PuSe2 (plutonium diselenide) (space group P4/nmm)
functional: r²SCAN
volume: 24 Å³/atom

Ba2IrPtS6 (space group Fm-3m)
functional: MS0
formation energy: -0.7 eV/atom

ordered Hg0.2Mg0.8S (space group I-4), uniaxial strain ∥ [110]: +1.5%
functional: HSE
volume: 23 Å³/atom

SrZnSi2O6 (space group R-3), using the SrZnC2O6 cell parameters
functional: DFT-LDA
hole mass (harmonic mean over directions): 1.923 m_e

MnAu3In (space group P21/m)
functional: SevenNet-0 (machine-learned potential)
remark: without LO-TO splitting
highest zone-center phonon: 149 cm-1

Y2MnCuSi4 (space group Amm2), using the La2MnCuSi4 cell parameters
functional: PBEsol+SOC
magnetic moment: 0.2 μB/atom

Mg3Ag2P2S (space group P4/mmm), at p = 12 GPa
functional: GGA-PBEsol
density of states within about 0.2 eV of the Fermi level: 0.404 states/eV per atom

Ni2SnSb (space group P-6m2), biaxially strained by +1.5% in the (11-20) plane
functional: DFT-LDA
density of states within about 0.2 eV of the Fermi level: 0.523 states/eV per atom
mean Fermi velocity: 6.169 10⁵ m/s

Fe7Re6 (space group R-3m)
functional: PBEsol+DMFT
calculated band gap: 0.0 eV

Ni2AgCuIn2 (space group P-6m2)
functional: GGA-PBEsol
density of states within about 0.2 eV of the Fermi level: 0.486 states/eV per atom

Zr2TiPtSe8 (space group P2/m), at 2 GPa
functional: rev-vdW-DF2
density of states within about 0.4 eV of the Fermi level: 0.284 states/eV per atom

FePdP (space group P4/nmm)
functional: r²SCAN
formation energy: -0.4 eV/atom